Calculated properties

Within DFT (PBEsol), MgHgZn2O4 [Pm, No. 6] is found to have a mean Hg-site bond distance (CN = 4) of 2.241 angstrom. Within DFT-LDA, Hg2ZnS2Se [Cm, No. 8] is found to have a mean Hg-site bond distance (CN = 4) of 2.560 angstrom. Hg5MnSe2Te4 [Cm, No. 8] was studied in DFT (PBE), where its mean Hg-site bond distance (CN = 4) equals 2.833 angstrom. Within DFT-LDA, Hg6S2SeTe3 [Cm, No. 8] is found to have a mean Hg-site bond distance (CN = 4) of 2.684 angstrom.